DFT results

Crystal; System; Method; γ_surf [J m-2]
palmierite-type Sr3(PO4)2; (01-15) facet; r2SCAN meta-GGA; 0.79